Formula	Space group	System	Theory	Remark	Result
MgSnB2O6	R-3	-	r2SCAN meta-GGA	-	V_avg (vs. Li, lower cutoff 1.5 V) 2.01 V; specific capacity for lithium down to 1.5 V 411 mAh/g; relative volume change upon reaction with lithium down to 1.5 V 59 %; capacity fraction attributable to Sn if fully reduced 100 %
AlReFe2	Fm-3m	(110) surface	r2SCAN meta-GGA	-	E_surf 2.23 J/m2
Fe5B2	C2/c	-	r2SCAN meta-GGA	-	formation energy per atom -0.15 eV per atom
3R-NbSe2	R3m	-	rev-vdW-DF2	-	formation energy per atom -0.87 eV per atom
Mg2BiO4	Fd-3m	-	r2SCAN meta-GGA	-	formation energy per atom -2.11 eV per atom
WSrN3	P21/c	-	G0W0 with the Bethe-Salpeter equation (from r2SCAN)	estimated for the indirect exciton, with the direct one at 2.23 eV	computed G0W0+BSE optical gap 2.08 eV
Ni3Zn22	C2/m	-	r2SCAN meta-GGA	-	modulus of rigidity 59 GPa; Young's modulus of elasticity 151 GPa
NiCoAs4	P2/m	-	r2SCAN meta-GGA	-	V/N 15.8 Å^3/atom
NbZrLi4Te2O12	P1	-	PBEsol+DMFT at 600 K	-	DMFT magnetic-ion character of the band-edge states (lesser of the two edge values, 0 if there is no gap or a broad band defines it) 0.00 %
MgCo4Te4O12Br2	C2/c	-	r2SCAN+U+rVV10	-	site magnetic moment (max.) 2.58 Bohr magnetons; spontaneous magnetization 0.00 T; E(lowest non-FM order) − E(FM) -5 meV per magnetic atom
HgNaSb	P63mc	-	r2SCAN meta-GGA	-	net spin moment 0.00 Bohr magnetons per atom
Ni4Cu3NaO12	Im-3	-	r2SCAN+DMFT at 600 K, paramagnetic	-	DMFT mass renormalization 1.45; γ per formula unit (DMFT) 30.8 mJ/(mol K²); maximum instantaneous local moment along a single axis (DMFT) 1.23 Bohr magnetons; largest screened local moment along one axis from paramagnetic DMFT 0.26 Bohr magnetons; band gap of the paramagnetic state from DMFT 0.0 eV
CdLiKO2	C2/m	-	r2SCAN meta-GGA	-	net spin moment 0.00 Bohr magnetons per atom
MgPbO3	R3c	(01-12) surface	r2SCAN meta-GGA	may be polar	E_surf 1.48 J/m2
MnP-type PtSi	-	-	r2SCAN meta-GGA	-	modulus of rigidity 77 GPa; Young's modulus of elasticity 202 GPa
FeCoBi2O6	P4mm	(201) surface	r2SCAN meta-GGA	-	E_surf 0.89 J/m2
PdCo3	P63/mmc	-	r2SCAN meta-GGA	-	computed electronic band gap 0.00 eV
Cd2CaAs2	P-3m1	-	HSE06 hybrid DFT	-	computed Eg^dir 1.02 eV
Na3Sc(BO3)2	P21/c	-	HSE06 hybrid DFT	-	computed Eg^dir 5.56 eV
Be4Te3Se	P-4m2	-	r2SCAN meta-GGA	-	net spin moment 0.00 Bohr magnetons per atom
SnNi6Te2	I-4m2	-	r2SCAN meta-GGA	-	ρ 8.43 g cm⁻³; decomposition energy (negative if stable) 101 meV atom⁻¹; atomization energy per atom 4.05 eV per atom; DOS(EF) 0.60 per eV per atom
NiLa	Cmcm	no spin	r2SCAN meta-GGA	-	V/N 22.7 Å^3/atom
ScCuSeS	C2/m	-	r2SCAN meta-GGA	-	modulus of rigidity 34 GPa; Young's modulus of elasticity 88 GPa
AlTeI	P21/c	-	derived from diffusion Monte Carlo on cohesion (with LDA's fixed nodes) and from the RPA on formation and cohesion (on r2SCAN's orbitals)	-	cohesive energy missed by the RPA 0.21 eV per atom